Computed values

Q: What does r²SCAN+SOC give for Y2CF2 (P-3m1) (remark: The undoped crystal's own electrons and holes change the coefficient by 10 μV/K or more up to 10¹⁸ per cm³ at 900 K, and the second set's often at heavier doping and lower temperature too. Those values hang on the gap, and on giving electrons and holes the same relaxation time. r2SCAN usually makes a gap too narrow. HSE06 gives these bands a gap of 1.94 eV)?
A: The undoped carriers of each sign (900 K) is 8e+16 per cm³.